Simulation summary

We ran DD-r2SCAN on Nb replacing Hf (Nb<sub>Hf</sub>) in baddeleyite-type hafnium oxide (most favourable atomic arrangement for each defect charge) (remark: not checked against measurements) and found that its relaxation volume (charge +1, Fermi level at the valence band top) is -4.5 Å³, its relaxation volume (charge +1, Fermi level at the conduction band bottom) is -3.2 Å³, its slope of the formation energy with tensile biaxial strain in the (001) plane (charge +1, Fermi level at the valence band top) is 100 meV/% and its slope of the formation energy with tensile strain under uniaxial stress along [100] (charge +1, Fermi level at the valence band top) is 67 meV/%. We ran r2SCAN meta-GGA on vanadium replacing Si in 3C-silicon carbide (most favourable atomic arrangement for each defect charge) (remark: not checked against measurements) and found that its relaxation volume (charge -1, Fermi level at the valence band top) is 6.0 Å³, its relaxation volume (charge -1, Fermi level at the conduction band bottom) is 6.4 Å³, its slope of the formation energy with tensile biaxial strain in the (001) plane (charge -1, Fermi level at the valence band top) is -114 meV/% and its slope of the formation energy with tensile strain under uniaxial stress along [110] (charge -1, Fermi level at the valence band top) is -61 meV/%.